MnFe2Ni3P2 [C2] by DFT-PBE => volume 11.2 Å³ per atom
InBSb2 [R3m], at 2 GPa by DFT-r2SCAN => volume 23.8 Å³ per atom
ordered AlP<sub>0.5</sub>As<sub>0.5</sub> [Cm], at 6 GPa by DFT-PBEsol => volume 20.3 Å³ per atom
monoclinic LaScTa2O8 [Cm, no. 8] by DFT-PBEsol => volume 13.2 Å³ per atom